{"formula": "MoN₉", "sg": "I4/m", "xc": "r2SCAN", "compression modulus [GPa]": 16}
{"formula": "Co2ZnB", "sg": "P-6m2", "xc": "r2SCAN", "atomic volume [A^3/atom]": 10}
{"formula": "CaBiFeO4", "sg": "Pca21", "xc": "r2SCAN+U", "crystal density [g/cm3]": 6.36, "formation energy ΔEcp relative to the most competing phases [meV atom⁻¹]": 59}
{"formula": "Li2CdGe", "sg": "P4/nmm", "xc": "r2SCAN", "crystal density [g/cm3]": 4.98, "formation energy ΔEcp relative to the most competing phases [meV atom⁻¹]": 56, "atomisation energy per atom [eV atom⁻¹]": 2.30, "N(EF) [per eV per atom]": 0.04}
{"formula": "Nb₁₁CrO₁₂", "sg": "I4/mmm", "case": "double counting: following, bands: r2scan, kelvin: 600", "xc": "r2SCAN+DMFT at 600 K, paramagnetic", "paramagnetic DMFT band gap [eV]": 0.0, "long-lived local magnetic moment (DMFT) [Bohr magnetons]": 2.00, "instantaneous local moment (DFT+DMFT) [Bohr magnetons]": 2.5}
{"formula": "GaPdNiNaS₄", "sg": "I4̄", "xc": "a learned potential, on a structure that the potential relaxed and DFT didn't", "MLIP-relaxed volume (no DFT relaxation) [A^3/atom]": 18.11, "MLIP formation energy (MLIP-relaxed structure, no DFT relaxation) [eV atom⁻¹]": -0.660, "MLIP energy above competing phases (MLIP-relaxed structure, no DFT relaxation) [meV atom⁻¹]": 158}
{"formula": "TiBaK₂S₅", "sg": "P2₁", "xc": "rev-vdW-DF2", "atomic volume [A^3/atom]": 25}
{"formula": "Al₂FeZnTe₆", "sg": "P2", "xc": "r2SCAN+rVV10", "E_f [eV atom⁻¹]": -0.3}
{"formula": "AlRuSc₂", "sg": "Fm3̄m", "xc": "r2SCAN", "atomic volume [A^3/atom]": 18}
{"formula": "Sc2Ge", "sg": "Pmma", "xc": "r2SCAN", "E_f [eV atom⁻¹]": -0.8}
{"formula": "Cu₂C", "sg": "Cmmm", "xc": "r2SCAN", "total magnetic moment per atom [μB/atom]": 0.0}
{"formula": "ZrCuSbO₅", "sg": "Cc", "xc": "r2SCAN+rVV10", "atomic volume [A^3/atom]": 12}
{"formula": "IrI2Br2", "sg": "I4122", "xc": "r2SCAN+rVV10", "E_f [eV atom⁻¹]": -0.2}
{"formula": "ScVGe", "sg": "I4/mmm", "xc": "r2SCAN", "compression modulus [GPa]": 97}
{"formula": "CdLi₂SiTe₄", "sg": "I4̄2m", "xc": "G0W0@r2SCAN (with r2SCAN's spin-orbit coupling added)", "computed direct bandgap Eg,dir (G0W0 with SOC) [eV]": 2.39, "computed G₀W₀+SOC gap difference Eg(direct) − Eg(fundamental) [eV]": 0.00}
{"formula": "pyrochlore lutetium pyrogermanate", "case": "(111) surface", "xc": "r2SCAN", "remark": "may be polar", "surface formation energy [J/m²]": 1.8}